## clean Cu(110) surface after addition of 11.2 Cl/nm², recoil ejection of Cu from the surface, kick along the outward normal to the Cu atom, which has 3 Cu-Cu and 3 Cu-Cl bonds to the surface and lies 0.84 Å below the highest atom, 0.72 nm² cell at 0 K, one trajectory after a recoil of 4.862 eV, the departing fragment being the kicked atoms with any ligands that hung on them, less any that have broken away
r2SCAN molecular dynamics results
drag-back force on the escaping fragment at 14.69 fs: 1.13 eV/Å
drag-back force on the escaping fragment at 27.08 fs: 1.24 eV/Å
drag-back force on the escaping fragment at 43.12 fs: 1.77 eV/Å
drag-back force on the escaping fragment at 61.64 fs: 2.04 eV/Å
drag-back force on the escaping fragment at 80.74 fs: 2.06 eV/Å
drag-back force on the escaping fragment at 116.18 fs: 1.13 eV/Å

## one Sr atom on free-standing monolayer InSe with one Se vacancy in the upper face
RPBE on r2SCAN+rVV10 geometries results
remark: not checked against measurements; leaving the opening costs more; a lower state that displaces an atom of the sheet isn't counted
out-of-plane migration barrier through the layer, starting at the deepest site: 1.38 eV